DFT results

transition-state theory with Eckart tunneling on PBE0-D3(BJ)//ωB97X-D3(BJ) (ωB97X-V for some structures) run on the gas-phase oxidative addition MoCp(CO)(NO) + CH3CH2I → Mo(C2H5)CpI(CO)(NO) (remark: the same calculation in ωB97M-V missed its lab check on rates; may be far slower at low pressure; backside and radical paths weren't searched) finished: common logarithm of the high-pressure limiting rate coefficient in cm³ molecule⁻¹ s⁻¹ at 100 °C = -15.3, common logarithm of the high-pressure limiting rate coefficient in cm³ molecule⁻¹ s⁻¹ at 200 °C = -15.4, common logarithm of the high-pressure limiting rate coefficient in cm³ molecule⁻¹ s⁻¹ at 300 °C = -15.4, common logarithm of the high-pressure limiting rate coefficient in cm³ molecule⁻¹ s⁻¹ at 400 °C = -15.4
transition-state theory with Eckart tunneling on PBE0-D3(BJ)//ωB97X-D3(BJ) run on gas-phase silylation reaction TiCl4 + Si2H6 → Ti(SiH3)Cl3 + SiH3Cl (remark: not checked against measurements) finished: common logarithm of the high-pressure limiting rate coefficient in cm³ molecule⁻¹ s⁻¹ at 100 °C = -36.6, common logarithm of the high-pressure limiting rate coefficient in cm³ molecule⁻¹ s⁻¹ at 200 °C = -31.8, common logarithm of the high-pressure limiting rate coefficient in cm³ molecule⁻¹ s⁻¹ at 300 °C = -28.6, common logarithm of the high-pressure limiting rate coefficient in cm³ molecule⁻¹ s⁻¹ at 400 °C = -26.4
transition-state theory with Eckart tunneling on ωB97M-V//ωB97X-D3(BJ) run on gas-phase abstraction Ru(C2H5)Cp(CO)2 + H → Ru(CH3CH)Cp(CO)2 + H2 (remark: not checked against measurements) finished: common logarithm of the high-pressure limiting rate coefficient in cm³ molecule⁻¹ s⁻¹ at 100 °C = -12.9, common logarithm of the high-pressure limiting rate coefficient in cm³ molecule⁻¹ s⁻¹ at 200 °C = -12.5, common logarithm of the high-pressure limiting rate coefficient in cm³ molecule⁻¹ s⁻¹ at 300 °C = -12.2, common logarithm of the high-pressure limiting rate coefficient in cm³ molecule⁻¹ s⁻¹ at 400 °C = -11.9
transition-state theory with Eckart tunneling on PBE0-D3(BJ)//ωB97X-D3(BJ) run on gas-phase abstraction Ru(C2H5)Cp(CO)2 + OH → Ru(C2H4)Cp(CO)2 + H2O (remark: not checked against measurements; overstated, as the saddle lies below the reactants) finished: common logarithm of the high-pressure limiting rate coefficient in cm³ molecule⁻¹ s⁻¹ at 100 °C = -11.1, common logarithm of the high-pressure limiting rate coefficient in cm³ molecule⁻¹ s⁻¹ at 200 °C = -11.5, common logarithm of the high-pressure limiting rate coefficient in cm³ molecule⁻¹ s⁻¹ at 300 °C = -11.7, common logarithm of the high-pressure limiting rate coefficient in cm³ molecule⁻¹ s⁻¹ at 400 °C = -11.9
transition-state theory with Eckart tunneling on ωB97M-V//ωB97X-D3(BJ) run on gas-phase ligand exchange Ni(acac)2 + BH3 → NiH(acac) + BH2OC(CH3)(CHC(CH3)(O)), acac: acetylacetonate (remark: not checked against measurements; a ground state's spin is unsure) finished: common logarithm of the high-pressure limiting rate coefficient in cm³ molecule⁻¹ s⁻¹ at 100 °C = -18.1, common logarithm of the high-pressure limiting rate coefficient in cm³ molecule⁻¹ s⁻¹ at 200 °C = -17.2, common logarithm of the high-pressure limiting rate coefficient in cm³ molecule⁻¹ s⁻¹ at 300 °C = -16.5, common logarithm of the high-pressure limiting rate coefficient in cm³ molecule⁻¹ s⁻¹ at 400 °C = -16.0
transition-state theory with Eckart tunneling on ωB97M-V//ωB97X-D3(BJ) (ωB97X-V for some structures) run on the gas-phase abstraction Ni(tmeda)Cl2 + SiH3 → Ni(tmeda)Cl + SiH3Cl, tmeda: tetramethylethylenediamine (remark: not checked against measurements; in ωB97M-V at 300 °C it's limited by collisions, so only an upper bound; overstated, as the saddle lies below the reactants) finished: common logarithm of the high-pressure limiting rate coefficient in cm³ molecule⁻¹ s⁻¹ at 100 °C = -9.4, common logarithm of the high-pressure limiting rate coefficient in cm³ molecule⁻¹ s⁻¹ at 200 °C = -9.3, common logarithm of the high-pressure limiting rate coefficient in cm³ molecule⁻¹ s⁻¹ at 300 °C = -9.3, common logarithm of the high-pressure limiting rate coefficient in cm³ molecule⁻¹ s⁻¹ at 400 °C = -9.2
transition-state theory with Eckart tunneling on PW6B95-D3(BJ)//ωB97X-D3(BJ) run on the gas-phase oxidative addition Rh(C2H4)2(acac) + H2 → RhH2(C2H4)2(acac), acac: acetylacetonate (remark: the same calculation in ωB97M-V missed its lab check on rates; may be far slower at low pressure) finished: common logarithm of the high-pressure limiting rate coefficient in cm³ molecule⁻¹ s⁻¹ at 100 °C = -23.7, common logarithm of the high-pressure limiting rate coefficient in cm³ molecule⁻¹ s⁻¹ at 200 °C = -21.1, common logarithm of the high-pressure limiting rate coefficient in cm³ molecule⁻¹ s⁻¹ at 300 °C = -19.4, common logarithm of the high-pressure limiting rate coefficient in cm³ molecule⁻¹ s⁻¹ at 400 °C = -18.2
transition-state theory with Eckart tunneling on ωB97M-V//ωB97X-D3(BJ) run on the gas-phase reaction HfCpCl3 + B(OH)(OSiH3)2 → Hf(OB(OSiH3)2)CpCl2 + HCl, second reactant: a molecular model of boron's hydroxyl; surface modeled: silica (remark: not checked against measurements) finished: common logarithm of the high-pressure limiting rate coefficient in cm³ molecule⁻¹ s⁻¹ at 100 °C = -19.5, common logarithm of the high-pressure limiting rate coefficient in cm³ molecule⁻¹ s⁻¹ at 200 °C = -18.8, common logarithm of the high-pressure limiting rate coefficient in cm³ molecule⁻¹ s⁻¹ at 300 °C = -18.4, common logarithm of the high-pressure limiting rate coefficient in cm³ molecule⁻¹ s⁻¹ at 400 °C = -18.1
transition-state theory with Eckart tunneling on PBE0-D3(BJ)//ωB97X-D3(BJ) run on the gas-phase reaction MoCl5 + Si(NH2)4 → Mo(NH2)Cl4 + SiCl(NH2)3, second reactant: a molecular model of an amino group; surface modeled: silicon nitride (remark: not checked against measurements; a lower saddle may exist; overstated, as the saddle lies below the reactants) finished: common logarithm of the high-pressure limiting rate coefficient in cm³ molecule⁻¹ s⁻¹ at 100 °C = -15.8, common logarithm of the high-pressure limiting rate coefficient in cm³ molecule⁻¹ s⁻¹ at 200 °C = -15.9, common logarithm of the high-pressure limiting rate coefficient in cm³ molecule⁻¹ s⁻¹ at 300 °C = -15.9, common logarithm of the high-pressure limiting rate coefficient in cm³ molecule⁻¹ s⁻¹ at 400 °C = -15.9
transition-state theory with Eckart tunneling on r2SCAN-D4//ωB97X-D3(BJ) run on the gas-phase silylation Pt(CH3)2(cod) + SiH4 → Pt(SiH3)(CH3)(cod) + CH4, cod: 1,5-cyclooctadiene (remark: not checked against measurements) finished: common logarithm of the high-pressure limiting rate coefficient in cm³ molecule⁻¹ s⁻¹ at 100 °C = -23.8, common logarithm of the high-pressure limiting rate coefficient in cm³ molecule⁻¹ s⁻¹ at 200 °C = -21.8, common logarithm of the high-pressure limiting rate coefficient in cm³ molecule⁻¹ s⁻¹ at 300 °C = -20.4, common logarithm of the high-pressure limiting rate coefficient in cm³ molecule⁻¹ s⁻¹ at 400 °C = -19.4
transition-state theory with Eckart tunneling on PW6B95-D3(BJ)//ωB97X-D3(BJ) run on gas-phase reaction Si(CH3)2(N(CH3)2)2 + SiF(OH)(OSiH3)2 → Si(CH3)2(N(CH3)2)(OSiF(OSiH3)2) + HN(CH3)2, second reactant: a molecular model of a silanol beside a fluoride; surface modeled: silica (remark: not checked against measurements; part of the path wasn't followed, so the barrier may be higher) finished: common logarithm of the high-pressure limiting rate coefficient in cm³ molecule⁻¹ s⁻¹ at 100 °C = -21.0, common logarithm of the high-pressure limiting rate coefficient in cm³ molecule⁻¹ s⁻¹ at 200 °C = -20.4, common logarithm of the high-pressure limiting rate coefficient in cm³ molecule⁻¹ s⁻¹ at 300 °C = -20.0, common logarithm of the high-pressure limiting rate coefficient in cm³ molecule⁻¹ s⁻¹ at 400 °C = -19.7
transition-state theory with Eckart tunneling on r2SCAN-D4//ωB97X-D3(BJ) run on gas-phase conversion of Al(CH3)2Cl to Al(CH3O)(CH3)Cl via protonolysis by CH3OH with release of CH4 (remark: the same calculation in ωB97M-V missed its lab check on rates; overstated, as the saddle lies below the reactants) finished: common logarithm of the high-pressure limiting rate coefficient in cm³ molecule⁻¹ s⁻¹ at 100 °C = -9.6, common logarithm of the high-pressure limiting rate coefficient in cm³ molecule⁻¹ s⁻¹ at 200 °C = -10.4, common logarithm of the high-pressure limiting rate coefficient in cm³ molecule⁻¹ s⁻¹ at 300 °C = -11.0, common logarithm of the high-pressure limiting rate coefficient in cm³ molecule⁻¹ s⁻¹ at 400 °C = -11.5
transition-state theory with Eckart tunneling on r2SCAN-D4//ωB97X-D3(BJ) run on the gas-phase abstraction ScCl3 + CH3 → ScCl2 + CH3Cl (remark: not checked against measurements; in ωB97M-V at 300 °C it's limited by the products' separation, so only an upper bound) finished: common logarithm of the high-pressure limiting rate coefficient in cm³ molecule⁻¹ s⁻¹ at 100 °C = -34.1, common logarithm of the high-pressure limiting rate coefficient in cm³ molecule⁻¹ s⁻¹ at 200 °C = -28.9, common logarithm of the high-pressure limiting rate coefficient in cm³ molecule⁻¹ s⁻¹ at 300 °C = -25.6, common logarithm of the high-pressure limiting rate coefficient in cm³ molecule⁻¹ s⁻¹ at 400 °C = -23.2
transition-state theory with Eckart tunneling on PBE0-D3(BJ)//ωB97X-D3(BJ) run on the gas-phase reaction HfCpCl3 + SiH3OH → Hf(OSiH3)CpCl2 + HCl, second reactant: a molecular model of a lone silanol, in its smallest model; surface modeled: silica (remark: not checked against measurements) finished: common logarithm of the high-pressure limiting rate coefficient in cm³ molecule⁻¹ s⁻¹ at 100 °C = -16.9, common logarithm of the high-pressure limiting rate coefficient in cm³ molecule⁻¹ s⁻¹ at 200 °C = -16.6, common logarithm of the high-pressure limiting rate coefficient in cm³ molecule⁻¹ s⁻¹ at 300 °C = -16.4, common logarithm of the high-pressure limiting rate coefficient in cm³ molecule⁻¹ s⁻¹ at 400 °C = -16.2
transition-state theory with Eckart tunneling on r2SCAN-D4//ωB97X-D3(BJ) (ωB97X-V for some structures) run on gas-phase reaction MoOCl4 + SiH(OSiH3)3 → MoO(Si(OSiH3)3)Cl3 + HCl, second reactant: a molecular model of a hydride; surface modeled: silica (remark: not checked against measurements) finished: common logarithm of the high-pressure limiting rate coefficient in cm³ molecule⁻¹ s⁻¹ at 100 °C = -28.9, common logarithm of the high-pressure limiting rate coefficient in cm³ molecule⁻¹ s⁻¹ at 200 °C = -26.0, common logarithm of the high-pressure limiting rate coefficient in cm³ molecule⁻¹ s⁻¹ at 300 °C = -24.0, common logarithm of the high-pressure limiting rate coefficient in cm³ molecule⁻¹ s⁻¹ at 400 °C = -22.6
transition-state theory with Eckart tunneling on r2SCAN-D4//ωB97X-D3(BJ) run on gas-phase reaction HfI4 + Si(CH3)(OSiH3)3 → Hf(CH3)I3 + SiI(OSiH3)3, second reactant: a molecular model of a methyl; surface modeled: a low-k organosilicate (remark: not checked against measurements; another of the model's groups binds in the highest saddle, which may lie too low) finished: common logarithm of the high-pressure limiting rate coefficient in cm³ molecule⁻¹ s⁻¹ at 100 °C = -38.9, common logarithm of the high-pressure limiting rate coefficient in cm³ molecule⁻¹ s⁻¹ at 200 °C = -34.2, common logarithm of the high-pressure limiting rate coefficient in cm³ molecule⁻¹ s⁻¹ at 300 °C = -31.0, common logarithm of the high-pressure limiting rate coefficient in cm³ molecule⁻¹ s⁻¹ at 400 °C = -28.8
transition-state theory with Eckart tunneling on PBE0-D3(BJ)//ωB97X-D3(BJ) run on gas-phase reaction MoOF4 + Si(OOH)(OSiH3)3 → Mo(OOSi(OSiH3)3)(OH)F4, second reactant: a molecular model of a hydroperoxide; surface modeled: silica (remark: not checked against measurements; another of the model's groups binds in the highest saddle, which may lie too low) finished: common logarithm of the high-pressure limiting rate coefficient in cm³ molecule⁻¹ s⁻¹ at 100 °C = -27.7, common logarithm of the high-pressure limiting rate coefficient in cm³ molecule⁻¹ s⁻¹ at 200 °C = -25.5, common logarithm of the high-pressure limiting rate coefficient in cm³ molecule⁻¹ s⁻¹ at 300 °C = -24.0, common logarithm of the high-pressure limiting rate coefficient in cm³ molecule⁻¹ s⁻¹ at 400 °C = -22.9
transition-state theory with Eckart tunneling on PW6B95-D3(BJ)//ωB97X-D3(BJ) run on RhCl(PF3)2 + SiH2Cl2 → RhH(PF3)2 + SiHCl3 (gas-phase ligand exchange) (remark: not checked against measurements; overstated, as the saddle lies below the reactants) finished: common logarithm of the high-pressure limiting rate coefficient in cm³ molecule⁻¹ s⁻¹ at 100 °C = -10.1, common logarithm of the high-pressure limiting rate coefficient in cm³ molecule⁻¹ s⁻¹ at 200 °C = -10.6, common logarithm of the high-pressure limiting rate coefficient in cm³ molecule⁻¹ s⁻¹ at 300 °C = -11.4, common logarithm of the high-pressure limiting rate coefficient in cm³ molecule⁻¹ s⁻¹ at 400 °C = -12.1
transition-state theory with Eckart tunneling on PBE0-D3(BJ)//ωB97X-D3(BJ) run on vapor-phase SiCl2 insertion into a bond of SiH2Cl2 producing SiH2ClSiCl3 (remark: the same calculation in ωB97M-V missed its lab check on rates; may be far slower at low pressure) finished: common logarithm of the high-pressure limiting rate coefficient in cm³ molecule⁻¹ s⁻¹ at 100 °C = -17.9, common logarithm of the high-pressure limiting rate coefficient in cm³ molecule⁻¹ s⁻¹ at 200 °C = -17.3, common logarithm of the high-pressure limiting rate coefficient in cm³ molecule⁻¹ s⁻¹ at 300 °C = -16.8, common logarithm of the high-pressure limiting rate coefficient in cm³ molecule⁻¹ s⁻¹ at 400 °C = -16.4
transition-state theory with Eckart tunneling on CCSD(T)//ωB97X-D3(BJ) run on gas-phase conversion of SiH2Cl2 to SiH2ClI via protonolysis by HI with release of HCl (remark: the same calculation in ωB97M-V missed its lab check on rates; its basis overbinds saddles with such heavy atoms, so the barrier is probably too low) finished: common logarithm of the high-pressure limiting rate coefficient in cm³ molecule⁻¹ s⁻¹ at 100 °C = -35.5, common logarithm of the high-pressure limiting rate coefficient in cm³ molecule⁻¹ s⁻¹ at 200 °C = -30.7, common logarithm of the high-pressure limiting rate coefficient in cm³ molecule⁻¹ s⁻¹ at 300 °C = -27.6, common logarithm of the high-pressure limiting rate coefficient in cm³ molecule⁻¹ s⁻¹ at 400 °C = -25.3
transition-state theory with Eckart tunneling on CCSD(T)//ωB97X-D3(BJ) run on gas-phase addition reaction of MoO2F2 with H2 giving MoH(O)(OH)F2 (remark: not checked against measurements; may be far slower at low pressure; its basis overbinds saddles with such heavy atoms, so the barrier is probably too low) finished: common logarithm of the high-pressure limiting rate coefficient in cm³ molecule⁻¹ s⁻¹ at 100 °C = -34.0, common logarithm of the high-pressure limiting rate coefficient in cm³ molecule⁻¹ s⁻¹ at 200 °C = -29.6, common logarithm of the high-pressure limiting rate coefficient in cm³ molecule⁻¹ s⁻¹ at 300 °C = -26.5, common logarithm of the high-pressure limiting rate coefficient in cm³ molecule⁻¹ s⁻¹ at 400 °C = -24.4
transition-state theory with Eckart tunneling on r2SCAN-D4//ωB97X-D3(BJ) run on gas-phase reaction Si(CH3)3(N(CH3)2) + cyclo[CH2SiH2CH2SiH2] → Si(CH3)3(CH2SiH2CH2SiH2N(CH3)2), second reactant: a molecular model of a carbosilane ring of two Si; surface modeled: a low-k organosilicate (remark: not checked against measurements) finished: common logarithm of the high-pressure limiting rate coefficient in cm³ molecule⁻¹ s⁻¹ at 100 °C = -37.1, common logarithm of the high-pressure limiting rate coefficient in cm³ molecule⁻¹ s⁻¹ at 200 °C = -32.8, common logarithm of the high-pressure limiting rate coefficient in cm³ molecule⁻¹ s⁻¹ at 300 °C = -30.0, common logarithm of the high-pressure limiting rate coefficient in cm³ molecule⁻¹ s⁻¹ at 400 °C = -28.0
transition-state theory with Eckart tunneling on PW6B95-D3(BJ)//ωB97X-D3(BJ) run on gas-phase oxidative addition Ru(dmbd)(CO)2 + Si2H6 → Ru(SiH3)2(dmbd)(CO)2, dmbd: 2,3-dimethylbutadiene (remark: the same calculation in ωB97M-V missed its lab check on rates; overstated, as the saddle lies below the reactants; may be far slower at low pressure; another path may be far faster) finished: common logarithm of the high-pressure limiting rate coefficient in cm³ molecule⁻¹ s⁻¹ at 100 °C = -12.0, common logarithm of the high-pressure limiting rate coefficient in cm³ molecule⁻¹ s⁻¹ at 200 °C = -12.7, common logarithm of the high-pressure limiting rate coefficient in cm³ molecule⁻¹ s⁻¹ at 300 °C = -13.2, common logarithm of the high-pressure limiting rate coefficient in cm³ molecule⁻¹ s⁻¹ at 400 °C = -13.4
transition-state theory with Eckart tunneling on ωB97M-V//ωB97X-D3(BJ) run on the gas-phase protolysis MoO2F2 + CH3OH → MoO2(CH3O)F + HF (remark: this method missed its lab check on rates) finished: common logarithm of the high-pressure limiting rate coefficient in cm³ molecule⁻¹ s⁻¹ at 100 °C = -15.8, common logarithm of the high-pressure limiting rate coefficient in cm³ molecule⁻¹ s⁻¹ at 200 °C = -15.5, common logarithm of the high-pressure limiting rate coefficient in cm³ molecule⁻¹ s⁻¹ at 300 °C = -15.3, common logarithm of the high-pressure limiting rate coefficient in cm³ molecule⁻¹ s⁻¹ at 400 °C = -15.1
transition-state theory with Eckart tunneling on r2SCAN-D4//ωB97X-D3(BJ) run on the gas-phase protolysis IrCp(CO)2 + CH3OH → Ir(CH3O)(CO)2 + CpH (remark: the same calculation in ωB97M-V missed its lab check on rates) finished: common logarithm of the high-pressure limiting rate coefficient in cm³ molecule⁻¹ s⁻¹ at 100 °C = -27.2, common logarithm of the high-pressure limiting rate coefficient in cm³ molecule⁻¹ s⁻¹ at 200 °C = -23.2, common logarithm of the high-pressure limiting rate coefficient in cm³ molecule⁻¹ s⁻¹ at 300 °C = -20.9, common logarithm of the high-pressure limiting rate coefficient in cm³ molecule⁻¹ s⁻¹ at 400 °C = -19.7
transition-state theory with Eckart tunneling on ωB97M-V//ωB97X-D3(BJ) run on NbBr5 + Si2H6 → NbHBr4 + SiH3SiH2Br (gas-phase ligand exchange) (remark: not checked against measurements) finished: common logarithm of the high-pressure limiting rate coefficient in cm³ molecule⁻¹ s⁻¹ at 100 °C = -23.1, common logarithm of the high-pressure limiting rate coefficient in cm³ molecule⁻¹ s⁻¹ at 200 °C = -21.3, common logarithm of the high-pressure limiting rate coefficient in cm³ molecule⁻¹ s⁻¹ at 300 °C = -20.2, common logarithm of the high-pressure limiting rate coefficient in cm³ molecule⁻¹ s⁻¹ at 400 °C = -19.3
transition-state theory with Eckart tunneling on r2SCAN-D4//ωB97X-D3(BJ) run on the gas-phase ligand exchange In(CH3)3 + SiH2I2 → In(CH3)2I + SiH2ICH3 (remark: not checked against measurements) finished: common logarithm of the high-pressure limiting rate coefficient in cm³ molecule⁻¹ s⁻¹ at 100 °C = -24.6, common logarithm of the high-pressure limiting rate coefficient in cm³ molecule⁻¹ s⁻¹ at 200 °C = -22.7, common logarithm of the high-pressure limiting rate coefficient in cm³ molecule⁻¹ s⁻¹ at 300 °C = -21.5, common logarithm of the high-pressure limiting rate coefficient in cm³ molecule⁻¹ s⁻¹ at 400 °C = -20.6
transition-state theory with Eckart tunneling on PW6B95-D3(BJ)//ωB97X-D3(BJ) run on gas-phase oxidative addition Ir(MeCp) + NH3 → IrH(MeCp)(NH2) (remark: the same calculation in ωB97M-V missed its lab check on rates; in ωB97M-V at 300 °C it's limited by collisions, so only an upper bound; needs a change of spin, so may be far slower; overstated, as the saddle lies below the reactants; may be far slower at low pressure; strong spin-orbit coupling is left out) finished: base-10 logarithm of the bimolecular rate constant in cm³ molecule⁻¹ s⁻¹ for the triplet path at 100 °C in the high-pressure limit = -9.3, base-10 logarithm of the bimolecular rate constant in cm³ molecule⁻¹ s⁻¹ for the triplet path at 200 °C in the high-pressure limit = -9.2, base-10 logarithm of the bimolecular rate constant in cm³ molecule⁻¹ s⁻¹ for the triplet path at 300 °C in the high-pressure limit = -9.2, base-10 logarithm of the bimolecular rate constant in cm³ molecule⁻¹ s⁻¹ for the triplet path at 400 °C in the high-pressure limit = -9.2
transition-state theory with Eckart tunneling on CCSD(T)//ωB97X-D3(BJ) run on gas-phase silylation reaction IrH(CO)4 + SiH4 → Ir(SiH3)(CO)4 + H2 (remark: not checked against measurements; its basis overbinds saddles with such heavy atoms, so the barrier is probably too low) finished: common logarithm of the high-pressure limiting rate coefficient in cm³ molecule⁻¹ s⁻¹ at 100 °C = -46.9, common logarithm of the high-pressure limiting rate coefficient in cm³ molecule⁻¹ s⁻¹ at 200 °C = -39.9, common logarithm of the high-pressure limiting rate coefficient in cm³ molecule⁻¹ s⁻¹ at 300 °C = -35.2, common logarithm of the high-pressure limiting rate coefficient in cm³ molecule⁻¹ s⁻¹ at 400 °C = -31.9
transition-state theory with Eckart tunneling on PBE0-D3(BJ)//ωB97X-D3(BJ) run on the gas-phase reaction Hf(MeCp)2(CH3)2 + cyclo[OSiH2OSiH2] → Hf(OSiH2OSiH2CH3)(MeCp)2(CH3), second reactant: a molecular model of a siloxane ring of two Si; surface modeled: silica (remark: not checked against measurements; overstated, as the saddle lies below the reactants) finished: common logarithm of the high-pressure limiting rate coefficient in cm³ molecule⁻¹ s⁻¹ at 100 °C = -17.5, common logarithm of the high-pressure limiting rate coefficient in cm³ molecule⁻¹ s⁻¹ at 200 °C = -17.3, common logarithm of the high-pressure limiting rate coefficient in cm³ molecule⁻¹ s⁻¹ at 300 °C = -17.1, common logarithm of the high-pressure limiting rate coefficient in cm³ molecule⁻¹ s⁻¹ at 400 °C = -17.0
transition-state theory with Eckart tunneling on PW6B95-D3(BJ)//ωB97X-D3(BJ) (ωB97X-V for some structures) run on RuOF4 + Al(CH3)3 → RuO(CH3)F3 + Al(CH3)2F (gas-phase ligand exchange) (remark: not checked against measurements; overstated, as the saddle lies below the reactants) finished: common logarithm of the high-pressure limiting rate coefficient in cm³ molecule⁻¹ s⁻¹ at 100 °C = -10.3, common logarithm of the high-pressure limiting rate coefficient in cm³ molecule⁻¹ s⁻¹ at 200 °C = -11.1, common logarithm of the high-pressure limiting rate coefficient in cm³ molecule⁻¹ s⁻¹ at 300 °C = -11.7, common logarithm of the high-pressure limiting rate coefficient in cm³ molecule⁻¹ s⁻¹ at 400 °C = -12.0
transition-state theory with Eckart tunneling on PBE0-D3(BJ)//ωB97X-D3(BJ) run on the gas-phase protolysis Ru(EtCp)(dmpd) + HCOOH → Ru(EtCp)(HCOO) + Hdmpd, Hdmpd: 2,4-dimethyl-1,3-pentadiene, dmpd: 2,4-dimethylpentadienyl (remark: the same calculation in ωB97M-V missed its lab check on rates; part of the path wasn't followed, so the barrier may be higher) finished: common logarithm of the high-pressure limiting rate coefficient in cm³ molecule⁻¹ s⁻¹ at 100 °C = -24.4, common logarithm of the high-pressure limiting rate coefficient in cm³ molecule⁻¹ s⁻¹ at 200 °C = -22.4, common logarithm of the high-pressure limiting rate coefficient in cm³ molecule⁻¹ s⁻¹ at 300 °C = -21.1, common logarithm of the high-pressure limiting rate coefficient in cm³ molecule⁻¹ s⁻¹ at 400 °C = -20.1